DFT results

Task: estimate the r²SCAN result for In<sub>5</sub>Te<sub>6</sub> (space group C2/m).
Answer: elastic Debye temperature 192.9 K

Task: estimate the HSE12s result for hcp La (space group P63/mmc).
Answer: elastic Debye temperature 142.0 K
Experiment gives La (dhcp, P63/mmc) a Debye temperature of 142 K.

Task: estimate the GGA-PBEsol result for HgIn2S4 (space group I-4).
Answer: elastic Debye temperature 196.0 K

Q: What does GGA-PBEsol give for Pd<sub>8</sub>AgAu (space group P2/m)?
A: The elastic Debye temperature is 271.4 K.